DFT results

Within r2SCAN meta-GGA, the MoPAs(010) surface in No. 36 (17.2-Å-thick slab) is found to have a nearest-neighbor distance averaged over all atoms of 2.365 Å, a film thickness measured between the outermost atomic centers of 16.26 Å and a shortest interatomic distance of 2.278 Å.
the hexagonal HfB2(11-20) surface (7.8-Å-thick slab) was studied in r2SCAN meta-GGA, where its nearest-neighbor distance averaged over all atoms equals 2.003 Å, its film thickness measured between the outermost atomic centers equals 6.406 Å and its shortest interatomic distance equals 1.734 Å.
Within DFT (PBEsol), a slab model of the (100) surface of Rh-Pt compound Rh3Pt7 (~14 Å thick ({110} of the parent cubic lattice), outermost Pt replaced by Ru) is found to have a nearest-neighbor distance averaged over all atoms of 2.631 Å, a height difference Δz between the highest and lowest atoms of 12.03 Å and a first-neighbor distance from a substitutional site to the film's host atoms of 2.524 Å.
The (001) surface plane of hafnium niobium carbide (Hf2NbC3) in No. 139 (13.6-Å-thick slab) was studied in r2SCAN meta-GGA, where its nearest-neighbor distance averaged over all atoms equals 2.219 Å, its film thickness measured between the outermost atomic centers equals 11.33 Å and its shortest interatomic distance equals 2.172 Å.
Within r2SCAN meta-GGA, the (010) surface of NbWMo4 in Cmm2 (6.7 Å film) is found to have a nearest-neighbor distance averaged over all atoms of 2.691 Å, a film thickness measured between the outermost atomic centers of 4.697 Å and a shortest interatomic distance of 2.650 Å.
ordered Mo0.5W0.5Ga2SbO8 in No. 71 was studied in r2SCAN meta-GGA (remark: doubtful: the cells may be in different spin or electronic states, so their differences needn't come from the stated change), where its nearest-neighbor distance averaged over all atoms equals 1.958 Å, its average distance between Mo and its 6 nearest neighbours equals 1.962 Å and its average distance between W and its 6 nearest neighbours equals 1.946 Å.
Within r2SCAN meta-GGA, the (100) surface plane of Ca-Zn-Al compound Ca6ZnAl in No. 139 (13.2-Å-thick slab) is found to have a nearest-neighbor distance averaged over all atoms of 3.316 Å, a film thickness measured between the outermost atomic centers of 10.78 Å and a shortest interatomic distance of 3.057 Å.
Within r2SCAN meta-GGA, the Mg2GeSi2O8(001) surface in No. 12 (22.9-Å-thick slab) is found to have a nearest-neighbor distance averaged over all atoms of 1.709 Å, a film thickness measured between the outermost atomic centers of 22.09 Å and a shortest interatomic distance of 1.562 Å.